Simulation summary

When SiH$_3$SiHSiH$_3$ on silicon-terminated CoSi$_2$(111) with a pre-existing N,N′-diisopropylacetamidinate (iPr-amd) coverage of 1.3 per nm² (1.49 nm² cell, iPr-amd: N,N'-diisopropylacetamidinate) is calculated with rev-vdW-DF2 (remark: an adsorbed state may be short-lived), the shortest bond from adsorbate Si to surface Co is 2.33 Å, the shortest bond from adsorbate Si to surface Si is 2.78 Å, the longest Si-H bond length within the adsorbate is 1.51 Å and the Si-Si bond length within the adsorbate is 2.38 Å.